Calculated properties

Task: estimate the VASP (HSE06 single points, Freysoldt) result for threefold vacancy beside Mg in HfO2 at Δμ(O) = −2 eV (remark: Fermi level 2 eV below the conduction edge).
Answer: energy cost of forming the defect 2.05 eV

Q: What does HSE give for fourfold F beside Ge and Sr in ZrO2 at Δμ(O) = −1.7 eV (remark: Fermi level 2 eV below the conduction edge)?
A: The energy cost of forming the defect is 1.21 eV.

Task: estimate the DFT code (r²SCAN, Freysoldt) result for fourfold F beside Ti and Mg in Y2O3 at Δμ(O) = −4 eV (remark: Fermi level 2 eV below the conduction edge).
Answer: energy cost of forming the defect -0.796 eV